| formula | symmetry | case | functional | remark | result |
|---|---|---|---|---|---|
| AgCuZnSiSe₄ | #82 | - | HSE06 | - | E_form -0.51 eV atom⁻¹ |
| Na₂MgTiSe₄ | #82 | P = 1 GPa | PBEsol | doubtful: it relaxed to a cell whose proportions differ from the given one's by over 8% | calculated direct band gap 1.976 eV |
| Pb₇S₂Se₃Te₂ | #160 | - | PBEsol | - | electron band mass 0.42 m_e |
| In₂HfZn₃ | #123 | - | r²SCAN+SOC | - | DOS near E_F (about ±0.2 eV) 0.358 states/eV per atom |